Calculated properties

formula	space group	system	method	remark	ω_max(Γ) [cm^-1]
Al2AuLiS4	#82	-	PET-MAD-S 1.6 (machine-learned potential)	without LO-TO splitting	441
ordered AlP0.5As0.5	#26	[100] axis strained uniaxially by +1%	PBEsol	without LO-TO splitting	421
RbNa2P	Fm-3m	-	MACE-MPA-0+D3(BJ) (machine-learned potential)	without LO-TO splitting	176
PtRuGeSi	#26	-	PBEsol	without LO-TO splitting	428